{"compound": "pristine Mo(110) compared to a-SiO2 with a surface OH density of 4.1 per nm²", "system": "initial uptake of MoCl5 after the inhibitor pivalic acid (100 Pa; a full layer wherever it stays), under 10 Pa of precursor", "method": "transition-state theory on r2SCAN+rVV10 (no better than guessing on published processes)", "remark": "this method missed its lab check on sticking probabilities; first steps on ideal surfaces, not a film's selectivity; one patch of a glass that a learned potential made; the limits are for a further step that takes 1 s or no time; the slab has a lower form; this approach missed its lab check on selectivity", "lower bound on log10(r_uptake on Mo(110) / r_uptake on SiO2) at 250 °C": 6.6, "upper bound on log10 of the uptake-rate ratio, Mo(110) to SiO2, at 250 °C": 14.2}